DFT results

Task: estimate the PBEsol at r2SCAN's lattice result for Bi_{Si}–F_{i} in c-elemental silicon (q = 0, C3v).
Answer: bond length r(F–Si) at the defect centre (64-site cell, one-point Brillouin-zone sampling) 1.746 Å